DFT results

We ran r2SCAN meta-GGA on NaLiIn (space group I-4) and found that its net spin moment is 0.0 Bohr magnetons per atom. When NaCu4S4 (space group P2/m, monoclinic) is calculated with r2SCAN meta-GGA, the E_form is -0.4 eV per atom. We ran PBEsol+DMFT at 600 K on LaCu2O4 (space group C2/c, monoclinic) (double counting: following, kelvin: 600) and found that its relative DMFT spectral weight of the magnetic ions at the poorer gap edge (taken as 0 for no gap or a gap set by a wide band) is 0.0 %. We ran DFT (PBEsol) on LiSmSe2 (space group R-3m, rhombohedral) (remark: 4f moments left out) and found that its net spin moment is 0.0 Bohr magnetons per atom. We ran HSE06 hybrid DFT on Rb2AuAs (space group P3_121, trigonal) and found that its theoretical E_g^dir is 1.40 eV. When BiTiS2 (space group P6_3/mmc, hexagonal) is calculated with r2SCAN meta-GGA, the modulus of rigidity (G) is 22 GPa and the elastic modulus is 59 GPa. When Ba2SrZr2O7 (space group C2/m) is calculated with r2SCAN meta-GGA, the E_form is -3.5 eV per atom. We ran an optimally tuned hybrid with spin-orbit coupling on tetragonal SrWO4 and found that its theoretical E_g is 7.1 eV.